Computed values

Hf₃Co₄Al [R-3m] was studied in HSE06, where its calculated band gap equals 0.00 eV.
Within optB86b-vdW, Zr₄AsSe₅ [C2/m] (remark: doubtful: it includes the strain energy of another functional's geometry) is found to have an E_form of -1.32 eV atom⁻¹.
TaNb [Pmm2] was studied in PBEsol, where its density of states within about 0.2 eV of the Fermi energy equals 1.418 states/eV per atom, its VRH shear modulus G equals 55.20 GPa, its Young's modulus E in the Hill approximation equals 151.3 GPa, its Poisson's ratio (Hill) equals 0.371, its polycrystalline P-wave velocity equals 4.560 km/s and its polycrystalline transverse sound velocity equals 2.067 km/s.
VSn₃Se₈ [P2/m] was studied in v2-sregTM, where its magnetization M equals 0.08 μ_B/atom.
Within LDA, NbIrPb [F-43m] is found to have a B_0 of 185 GPa.
Within PBEsol, Ba₂SrRuS₆ [I4/m] (at a pressure of 4.5 GPa) is found to have a dilatation ΔV/V of -6.073 %.
Zr4B2SbS [P-6m2] was studied in HISS, where its density of states within about 0.2 eV of the Fermi energy equals 0.350 states/eV per atom.
Within PBEsol, Co₃Pd [P6₃/mmc] (FM ordering) is found to have an average volume per atom of 11.6 Å^3/atom.
Within LDA, ZnIr2Ge [Fm-3m] is found to have a calculated band gap of 0.00 eV.
ScICl [P-1] was studied in TM (remark: doubtful: it includes the strain energy of another functional's geometry), where its E − E(C2/m ordering) equals 0.058 meV atom⁻¹.
Within PBEsol, FeSO₄ [C2/c] (with the lattice vectors of CuSO₄) is found to have a magnetization M of 0.67 μ_B/atom.
Ti₂SiN [R-3m] was studied in PBEsol (remark: without LO-TO splitting), where its maximum zone-center phonon frequency (no LO-TO splitting) equals 628 cm-1.